When rhombohedral AlSe (R3m, no. 160) is calculated with rev-vdW-DF2, the volumetric mass density is 3.51 g/cc and the E_hull (compound itself excluded from the hull) is -5 meV per atom.
We ran r2SCAN on cubic Co3RuSc4 (Im-3m, no. 229) and found that its volumetric mass density is 6.07 g/cc, its E_hull (compound itself excluded from the hull) is 23 meV per atom, its cohesive energy is 4.91 eV per atom and its Fermi-level density of states is 0.37 per eV per atom.
When Ca2PI (R-3m) is calculated with r2SCAN, the volumetric mass density is 3.33 g/cc, the E_hull (compound itself excluded from the hull) is -61 meV per atom and the cohesive energy is 3.85 eV per atom.
We ran r2SCAN on Ag4ZnGa (Pnma) and found that its volumetric mass density is 9.55 g/cc, its E_hull (compound itself excluded from the hull) is -10 meV per atom, its cohesive energy is 2.67 eV per atom and its Fermi-level density of states is 0.22 per eV per atom.
We ran r2SCAN on trigonal Cu3In2 (P-3m1, no. 164) and found that its volumetric mass density is 8.40 g/cc, its E_hull (compound itself excluded from the hull) is 45 meV per atom, its cohesive energy is 3.30 eV per atom and its Fermi-level density of states is 0.23 per eV per atom.
We ran r2SCAN on orthorhombic N4PrTa2 (Cmcm, no. 63) and found that its volumetric mass density is 10.76 g/cc, its E_hull (compound itself excluded from the hull) is -13 meV per atom and its Fermi-level density of states is 0.19 per eV per atom.
When perovskite CrNdO3 is calculated with r²SCAN+U+rVV10, the volumetric mass density is 7.09 g/cc and the E_hull (compound itself excluded from the hull) is -132 meV per atom. Experimentally, it has a density of 7.088 g/cm³ (perovskite, from unit-cell volume).
When AgIn (Pm-3m) is calculated with r2SCAN, the volumetric mass density is 8.91 g/cc, the E_hull (compound itself excluded from the hull) is 109 meV per atom, the cohesive energy is 2.58 eV per atom and the Fermi-level density of states is 0.36 per eV per atom.
When monoclinic Na5O10P3 (C2/c, no. 15) is calculated with r²SCAN+rVV10, the volumetric mass density is 2.70 g/cc, the E_hull (compound itself excluded from the hull) is -3 meV per atom and the cohesive energy is 4.94 eV per atom. In experiments on Na5O10P3 (phase not stated), the density is 2.52 g/cm³.
When tetragonal ErO4Pa (P4/mmm, no. 123) is calculated with r2SCAN, the volumetric mass density is 10.14 g/cc and the E_hull (compound itself excluded from the hull) is -154 meV per atom.
When tetragonal AlGaSb2 (P-4m2, no. 115) is calculated with r2SCAN, the volumetric mass density is 4.84 g/cc, the E_hull (compound itself excluded from the hull) is 3 meV per atom and the cohesive energy is 3.13 eV per atom.
We ran r2SCAN on ordered inverse spinel Mg2O4Ti and found that its volumetric mass density is 3.55 g/cc, its E_hull (compound itself excluded from the hull) is 5 meV per atom and its cohesive energy is 5.94 eV per atom. Experimentally, Mg2O4Ti (P4122) has a density of 3.52 g/cm³ (tetragonal).
We ran r2SCAN on monoclinic Ag2HgS3SeSn (Cm, no. 8) and found that its volumetric mass density is 5.79 g/cc, its E_hull (compound itself excluded from the hull) is 7 meV per atom and its cohesive energy is 2.89 eV per atom.
We ran r2SCAN on cubic Hf3O32SiSr24 (Pm-3m, no. 221) and found that its volumetric mass density is 5.15 g/cc, its E_hull (compound itself excluded from the hull) is 82 meV per atom and its cohesive energy is 5.73 eV per atom.
When orthorhombic C2MoU (Pnma, no. 62) is calculated with r2SCAN, the volumetric mass density is 11.72 g/cc, the E_hull (compound itself excluded from the hull) is -113 meV per atom, the cohesive energy is 6.96 eV per atom and the Fermi-level density of states is 0.61 per eV per atom.
When MgZr2N3 (C2/m) is calculated with r2SCAN, the volumetric mass density is 5.93 g/cc, the E_hull (compound itself excluded from the hull) is 31 meV per atom, the cohesive energy is 6.29 eV per atom and the Fermi-level density of states is 0.23 per eV per atom.
When monoclinic As4Sc8Se3 (C2/m, no. 12) is calculated with r²SCAN+rVV10, the volumetric mass density is 4.70 g/cc, the E_hull (compound itself excluded from the hull) is 55 meV per atom, the cohesive energy is 5.21 eV per atom and the Fermi-level density of states is 0.47 per eV per atom.
When wurtz-stannite CdCu2Se4Si is calculated with r2SCAN, the volumetric mass density is 5.40 g/cc, the E_hull (compound itself excluded from the hull) is -2 meV per atom and the cohesive energy is 3.43 eV per atom.
We ran r2SCAN on monoclinic F7LuSn (P21/c, no. 14) and found that its volumetric mass density is 5.60 g/cc, its E_hull (compound itself excluded from the hull) is -67 meV per atom and its cohesive energy is 5.00 eV per atom.
We ran r2SCAN on orthorhombic La4NaTe5 (Immm, no. 71) and found that its volumetric mass density is 5.90 g/cc, its E_hull (compound itself excluded from the hull) is -6 meV per atom, its cohesive energy is 4.59 eV per atom and its Fermi-level density of states is 0.45 per eV per atom.
When tetragonal BiCuOTe (P4/nmm, no. 129) is calculated with r²SCAN+rVV10, the volumetric mass density is 8.99 g/cc, the E_hull (compound itself excluded from the hull) is 23 meV per atom and the cohesive energy is 3.65 eV per atom.
We ran r2SCAN on monoclinic MnNdO4 (P21/c, no. 14) and found that its volumetric mass density is 5.56 g/cc and its E_hull (compound itself excluded from the hull) is -29 meV per atom.
We ran r2SCAN on stetindite (CeO4Si) and found that its volumetric mass density is 5.06 g/cc, its E_hull (compound itself excluded from the hull) is 22 meV per atom and its cohesive energy is 6.68 eV per atom.
When orthorhombic As2BaPd (Cmcm, no. 63) is calculated with r2SCAN, the volumetric mass density is 6.92 g/cc, the E_hull (compound itself excluded from the hull) is -18 meV per atom, the cohesive energy is 3.89 eV per atom and the Fermi-level density of states is 0.30 per eV per atom.